First-principles data

We ran GGA-PBEsol on CoV11 (space group Immm) (+2.4% [001] uniaxial strain) and found that its volume per atom is 12.6 Å³ per atom.
When AgCuPt2Mn4 (space group C222) is calculated with GGA-PBEsol, the computed E_gap is 0.00 eV.
When Al2Ir2La (space group I4/mmm) is calculated with GGA-PBEsol, the K_0 is 126 GPa.
When ZnSb2O6 (space group C2/m) (under 10 GPa pressure) is calculated with r²SCAN, the CBM effective mass is 0.26 m_e.
When Al2V5C3 (space group R-3m) is calculated with HSE, the volume per atom is 11.0 Å³ per atom.
We ran HSE on Mg3Cd3S2Se4 (space group P3m1) and found that its density ρ is 4.140 g cm⁻³, its average nearest-neighbor distance is 2.548 angstrom, its a is 4.223 angstrom, its length of lattice vector c is 20.52 angstrom and its mean distance between the magnesium site and the 4 closest atoms is 2.549 angstrom.
When Al2FePd6 (space group Fmmm) is calculated with GGA-PBEsol, the E_f is -0.54 eV atom⁻¹.
We ran GGA-PBEsol on ordered Ba0.5Sr0.5ZrO3 (space group Pmma) (Pmma atomic arrangement with 67% mixed pairs) (remark: doubtful) and found that its hole eff. mass (directional harmonic avg.) is 4.577 m_e.